DFT results

Task: estimate the r2SCAN+rVV10 result for a 6-atom Nb cluster on hydroxylated monoclinic HfO2(-111), with 2.3 terminal OH and 2.3 bridging OH per nm² (unreacted with the surface) (remark: this method missed its lab check; rests on an intact structure that is metastable against reacting with the surface; the program warned about an electronic state; the flat form isn't level).
Answer: energy of the heaped or upright form less the flat-lying form -1.19 eV

Task: estimate the HSE06+D3(BJ)//r2SCAN+rVV10 result for a cluster of 4 Zn atoms on Si(111) with each top Si atom bonded to one CH<sub>3</sub> (adsorption only, no surface reaction) (remark: the same calculation in r2SCAN+rVV10 missed its lab check).
Answer: energy of the heaped or upright form less the flat-lying form -0.32 eV

Task: estimate the rev-vdW-DF2 result for a cluster of 5 magnesium atoms on a silanized, (101)-oriented α-cristobalite SiO<sub>2</sub> substrate with 2.4 trimethylsilyloxy and 2.4 OH groups per square nanometre (adsorption only, no surface reaction) (remark: the same calculation in r2SCAN+rVV10 missed its lab check; may include a change of the surface itself; an atom lies within the surface; rests on an intact structure that is metastable against reacting with the surface; the flat form isn't level).
Answer: energy of the heaped or upright form less the flat-lying form -0.60 eV